Mo(C2H4)F4* fragmentation step giving MoF4* + C2H4* on an Mo(110) slab | rev-vdW-DF2 (remark: the saddle has no imaginary mode on a rigid slab) | TS Mo···C distance (bond cleavage) 3.53 angstrom | Q_ads^TS (Bader, net) -2.17 e | change in forward activation energy on including zero-point energy -0.05 eV